First-principles data

At the DFT (r2SCAN) level, YCoNi (Imma) shows a net magnetization of 0.00 μ_B/atom. According to DFT (r2SCAN), La1 Mo2 O8 Rb1 (#82) has a net magnetization of 0.00 μ_B/atom. According to DFT (r2SCAN), As2 Be1 Cu1 La1 (#156) has a net magnetization of 0.00 μ_B/atom. According to DFT (PBE), NbZnGa (I41/amd) has a net magnetization of 0.00 μ_B/atom. At the DFT (r2SCAN) level, Ca6 Ga1 O2 Sb1 (#225) shows a net magnetization of 0.00 μ_B/atom. According to DFT (r2SCAN), B6 Dy1 Ni12 (#166) (remark: 4f moments left out) has a net magnetization of 0.00 μ_B/atom. According to DFT (r2SCAN), B2 F8 Rb1 Tl1 (#166) has a net magnetization of 0.00 μ_B/atom. At the DFT (r2SCAN) level, Pt1 S1 (#131) shows a net magnetization of 0.00 μ_B/atom.